First-principles data

With ωB97M(2)//PBE0-D3(BJ), we obtain for the gas-phase reaction AsH2(tBu) + NH3 → AsH(tBu)(NH2) + H2 (remark: not checked against measurements; the barrier from the reactants' complex may be much higher) an activation enthalpy at 298 K (one step, from separated reactants) of 234.6 kJ/mol.
Calculations on AuCu3-type Pd₃Mg (DFT-r2SCAN optimised crystal structure) with LAK + Boltzmann transport with a constant mean free path (remark: the same calculation in r2SCAN missed its lab check) yield an apparent carrier density from the size of the mean Hall coefficient at 295 K of 28.9 ×10²² cm⁻³ and a Hall mobility at 295 K per nm of mean free path of 0.250 cm²/(V s).
Calculations on the reaction [C4H12NSi]* + Ru(tmm)(CO)3 → [C4H12NSi]Ru(tmm)(CO)2* + CO (Ru(tmm)(CO)3 = tricarbonyl(trimethylenemethane)ruthenium) at a full inhibitor layer of bis(dimethylamino)dimethylsilane (bound by SiMe2(NMe2)2 + H* → SiC4H12N* + C2H7N; 1.7 per nm²) on amorphous HfO₂ with 6.7×10¹⁴ OH/cm² (cell footprint 1.19 nm², gas pressure set to 10 Pa) with transition-state theory on rev-vdW-DF2//r2SCAN+rVV10 (remark: not checked against measurements; an unconfirmed saddle; one patch of a glass that a learned potential made; with estimated vibrations) yield a log10 of the net rate per site in s⁻¹, ignoring competing reactions (150 °C) of -21.2, a log10 of the net rate per site in s⁻¹, ignoring competing reactions (250 °C) of -17.2 and a log10 of the net rate per site in s⁻¹, ignoring competing reactions (350 °C) of -14.5.
Calculations on the reaction [O]* + MoCl5 → Cl* + [O]MoCl4 at a full inhibitor layer of butanoic acid (bound by nPrCOOH → C4H7O* + O* + ½ H2; 4.0 per nm²) on pristine W(110) (in-plane cell area 1.48 nm²) with rev-vdW-DF2//r2SCAN+rVV10 (remark: not checked against measurements) yield a reaction energy (from the separated reactants to the separated products) of 0.66 eV.
With rev-vdW-DF2 on r2SCAN+rVV10 geometries, we obtain for the reaction Si-C + CH3OH → Si-OCH3 + H-C of one molecule with one Si-C bond in hydrogenated amorphous silicon carbonitride (SiCN:H) with 39% H (modelled as Si36N22C28H54) (at one 1.96 Å bond picked for a low transition state, with the attacked Si bonded to 1 N and 3 C, and the leaving C to 1 H and 3 Si at angles of 102°, 111° and 121° to the bond) (remark: the same calculation in r2SCAN+rVV10 missed its lab check on reaction energies; the glass is a bond-switching model) a reaction energy (from the free gas and the empty glass, negative if favourable) of -1.08 eV.
Calculations on the gas-phase reaction Hhfac → CF3C(OH)CHCO + CF3 (Hhfac: hexafluoroacetylacetone (enol), hfac: hexafluoroacetylacetonate) with a collision-limit estimate on ωB97M-V//PBE0-D3(BJ) with Lindemann falloff (remark: not checked against measurements) yield a log10 of an upper bound on the rate constant in s⁻¹ (300 °C, in 100 Pa of N2) of -13.2.
With r2SCAN+rVV10, we obtain for wurtzite Al₀.₇₅Sc₀.₂₅N with 4.17% Y on the cation sublattice (no applied stress, one SQS realization with cell contents Al₃₄Sc₁₂Y₂N₄₈) a static permittivity perpendicular to c (at fixed strain) of 9.40 and a static permittivity along c (at fixed strain) of 12.47.
Calculations on the reaction Al(CH3CH(CH2)CH3)2(iPr-amd)* → Al(CH3CH(CH2)CH3)2* + iPr-amd* on Al/Ni-terminated NiAl(110) (iPr-amd: N,N'-diisopropylacetamidinate) with RPBE//rev-vdW-DF2 (remark: a much lower path may exist; only an estimate, as no saddle converged; the reactant is unbound in this method, so this means little) yield an activation barrier from the adsorbed reactant of 2.62 eV.
With ωB97M-V without VV10//ωB97X-D3(BJ), we obtain for gaseous BCl3(PMe3) (name: trichloro(trimethylphosphine)boron) (remark: not checked against measurements) a mean static electronic polarizability of 17.6 Å³.
With LAK on r2SCAN geometries, we obtain for an O atom (bonded to 1 Ga and 2 Zn; 2.89 Å from the defect) at interstitial H (charge -1; as H on metal; nearest metals In at 1.9 Å, In at 1.9 Å, Ga at 2.8 Å, Ga at 2.9 Å and In at 3.2 Å) in amorphous In-Ga-Zn oxide (In:Ga:Zn = 4:2:3) (remark: such values missed their lab check; a learned potential made the glass; usually not the lowest form at this charge; the sign means little, as η is near 1) a quadrupole coupling C_Q of ¹⁷O of -4.73 MHz.
With r2SCAN, we obtain for the C interstitial (Cᵢ) in monoclinic ordered Hf₀.₅Zr₀.₅O₂ in Pc, monoclinic (ordered alloy, at the energy minimum of the migration path) (remark: a rival form or path lies close; not checked against measurements) a lowest principal value of the elastic dipole (positive if it expands the crystal) (charge +4, Fermi level at the valence band top) of 7.8 eV, a middle principal value of the elastic dipole (positive if it expands the crystal) (charge +4, Fermi level at the valence band top) of 19.1 eV and a highest principal value of the elastic dipole (positive if it expands the crystal) (charge +4, Fermi level at the valence band top) of 27.4 eV.
With r2SCAN+rVV10 in VASP, we obtain for the H₂S adsorption complex on Si₀.₅Ge₀.₅(100)-(2x1) at an chlorine coverage of one atom per dimer atom (associative (non-dissociative) adsorption at 0.82 nm⁻²) (remark: not checked against measurements; one random arrangement of the alloy) an adsorption energy (negative if bound) of -0.18 eV.